Compound  Symmetry  System  experiment  Functional  Remark  Result
NiB4O7  Cmcm, no. 63  (010) surface, outermost layer O, subsurface 2 B (out of B2O4), Ni, 4 O (out of B2O4) and 2 O  -  r²SCAN+U  -  surface energy 0.92 J/m2
Ba6SnNb4O18  R-3m  Sn on Ba's site, site 6c at 0 0 0.09  -  r²SCAN with HSE06 band edges  further charges may be stable  zero phonon line (electron capture at charge +2) 2.73 eV; relaxation energy (electron capture at charge +2) 1.45 eV; mean phonon energy (electron capture at charge +2) 52 meV; lower bound on the Huang Rhys factor (electron capture at charge +2) 28.1; classical barrier to nonradiative capture (electron capture at charge +2) 0.28 eV; emission peak if radiative (electron capture at charge +2) 1.28 eV
lithium tetrafluoroaurate  C2/c, no. 15  Au-on-Li antisite (Au_Li), defect formation energy minimized over growth conditions  -  r²SCAN with HSE06 band edges  further charges may be stable  formation energy with Fermi level at valence band top (charge +2) -1.18 eV; formation energy with Fermi level at valence band top (charge +1) -0.81 eV; formation energy with Fermi level at valence band top (charge 0) 1.27 eV
SrMgAu2Ga2  P-3m1, no. 164  (0001) surface, outermost layer Ga, subsurface Au and, on the other side, outermost layer Sr, subsurface Ga  -  DFT-r2SCAN  -  mean surface energy 0.96 J/m²; mean tensile surface stress averaged over directions 0.1 N/m
cadmium sulphide  R3m, no. 160  (10-14) surface, outermost layer Cd, subsurface Cd and S, from the bulk band edges  CdS (P63mc): ionisation energy = 7.21 eV  DFT-HSE06  -  ionization potential 6.06 eV
hexagonal antiperovskite LiBa3N  -  (11-20) surface, outermost layer Ba, subsurface LiBaN  -  r²SCAN+rVV10  -  surface energy 0.35 J/m2
zirconium monosulfide  P4/nmm, no. 129  neutral S vacancy defect (v_S), S-rich regime  -  DFT-r2SCAN  -  formation energy 3.66 eV
yttrium dioxymonocyanamide  P-3m1, no. 164  (01-11) surface, outermost layer O, subsurface N  -  DFT-r2SCAN  -  surface energy 0.77 J/m2